Ni4Mo3WO16 in C2 was studied in HSE12, where its net magnetic moment equals 0.33 μB/atom.
Sc₂Se₃ (scandium(III) selenide) in Fddd (under biaxial strain of -2% in the (001) plane) was studied in HSE06, where its calculated band gap equals 1.25 eV. In experiments on unstrained Sc2Se3 (Fddd), the band gap is 2.13 eV.
MnAu8Cu2 in C2/m (-1.5% biaxial strain in the (100) plane) was studied in HSE06, where its net magnetic moment equals 0.41 μB/atom.
Co₃Pt in I4/mmm (uniaxial [001] strain of -3%) was studied in r2SCAN, where its density of states within about 0.2 eV of the Fermi level equals 0.894 states/eV per atom, its spin polarisation near the Fermi level equals -71.71 % and its largest spin moment on one atom equals 2.000 μB.
Within LDA, Sn₃As₄ in P4̄3m (under 1 GPa) is found to have a lowest optical phonon at the zone centre (negative if imaginary) of 59.70 cm⁻¹.
SnMnS₃ in P2₁/m (using the CoMnS₃ cell parameters) was studied in HSE06, where its calculated band gap equals 0.00 eV.
NiS₂F₂ in C2/m was studied in HSE06, where its calculated band gap equals 0.00 eV.
Within OFR2, KAgPtF₆ in P312 (under biaxial strain of +2% in the (0001) plane) is found to have a volume of 17.1 Å³/atom.
Within SevenNet-l3i5 (machine-learned potential), HgGaSbSe in R3m is found to have a lowest optical phonon at the zone centre (negative if imaginary) of 29.98 cm⁻¹.
Within LAK, Pt₃Se₄ in R3̄m (under 1 GPa) is found to have a density of states within about 0.2 eV of the Fermi level of 0.299 states/eV per atom.
Within PBEsol+DMFT, Mn₅Ga₂Ge in I4̄m2 (remark: not the ground state) is found to have a largest lasting moment of a d shell in the paramagnet of 2.282 μB and a largest instantaneous moment of a d shell of 2.824 μB.
cubic calcium metasilicate perovskite in Pm3̄m (under biaxial strain of -1.5% in the (001) plane) was studied in LDA, where its calculated smallest direct gap equals 5.216 eV.